ordered YHf0.75Zr0.25P (C2/m, No. 12) was studied in r2SCAN meta-GGA, where its average of the 9 shortest interatomic distances from the P site equals 2.890 Å.